Calculated properties

According to r2SCAN+rVV10, monoclinic Li₂ZnSnS₄ (#7) has a density ρ of 3.21 g/cm^3, a formation energy ΔE_cp relative to the most competing phases of -5 meV per atom and an atomisation energy per atom of 3.64 eV per atom. In the lab, Li2ZnSnS4 (phase not stated) shows a density of 3.173 g/cm³ (calculated from X-ray cell).
At the r2SCAN level, cubic Rh₂MnGa (#225) shows a density ρ of 10.03 g/cm^3, a formation energy ΔE_cp relative to the most competing phases of -35 meV per atom and a DOS at E_F of 0.32 per eV per atom.
According to r2SCAN, tetragonal TlBC₄N₄ (#119) has a density ρ of 2.77 g/cm^3, a formation energy ΔE_cp relative to the most competing phases of 514 meV per atom and an atomisation energy per atom of 5.56 eV per atom. As measured, TlBC4N4 (tetragonal, I41/a) has a density of 2.895 g/cm³ (calculated from X-ray cell).
At the r2SCAN+rVV10 level, TlPbAcCl6 (Imm2) shows a density ρ of 5.25 g/cm^3, a formation energy ΔE_cp relative to the most competing phases of 50 meV per atom and an atomisation energy per atom of 3.94 eV per atom.
At the r2SCAN+U level, double perovskite La2FeCrO6 (R-3) shows a density ρ of 6.68 g/cm^3 and a formation energy ΔE_cp relative to the most competing phases of 14 meV per atom.
According to r2SCAN+rVV10, tetragonal SrHBr (#129) has a density ρ of 4.37 g/cm^3, a formation energy ΔE_cp relative to the most competing phases of -53 meV per atom and an atomisation energy per atom of 3.55 eV per atom. In experiments on it, the density is 4.22 g/cm³ (PbClF type, 298 K).
At the r2SCAN level, BaC4O4 (P4/mcc) shows a density ρ of 3.08 g/cm^3 and an atomisation energy per atom of 6.08 eV per atom.
According to r2SCAN, monoclinic Sn₂OF₂ (#12) has a density ρ of 5.11 g/cm^3, a formation energy ΔE_cp relative to the most competing phases of 8 meV per atom and an atomisation energy per atom of 4.22 eV per atom. In experiments on it, the density is 5.11 g/cm³ (single crystal, measured density).
According to r2SCAN, BaCeNi2P2 (P-3m1) has a density ρ of 6.42 g/cm^3, a formation energy ΔE_cp relative to the most competing phases of 53 meV per atom, an atomisation energy per atom of 4.77 eV per atom and a DOS at E_F of 0.47 per eV per atom.
At the r2SCAN+rVV10 level, monoclinic As₂S₃ (#5) shows a density ρ of 3.40 g/cm^3, a formation energy ΔE_cp relative to the most competing phases of 9 meV per atom and an atomisation energy per atom of 3.23 eV per atom. Experimentally, As2S3 (phase not stated) has a density of 3490 kg/m³ and a cohesive energy of 3.32 eV per atom (heats of formation).
At the r2SCAN level, tetragonal Mg₂Rh₄PdB₂As (#127) shows a density ρ of 8.46 g/cm^3, a formation energy ΔE_cp relative to the most competing phases of 52 meV per atom, an atomisation energy per atom of 5.01 eV per atom and a DOS at E_F of 0.51 per eV per atom.
At the r2SCAN level, Sc2Sn7 (Immm) shows a density ρ of 6.75 g/cm^3, a formation energy ΔE_cp relative to the most competing phases of 51 meV per atom, an atomisation energy per atom of 3.70 eV per atom and a DOS at E_F of 0.45 per eV per atom.